Simulation summary

formula; functional; closest Rh contact distance at the base of the step [Å]; q_B at the foot of the step [e]; size of the Hirshfeld local spin moment at the step foot [μ_B]
isolated Hf adatom on Rh(111) at an A step (square microfacet); PBEsol; 2.51; 1.40; 0.00